Computed values

Calculations on triclinic AlCsAs2Se4S (#1) with r2SCAN yield a magnetization M of 0.0 μB per atom.
Calculations on monoclinic GaRu2As (#4) with r2SCAN+rVV10 yield a magnetization M of 0.0 μB per atom.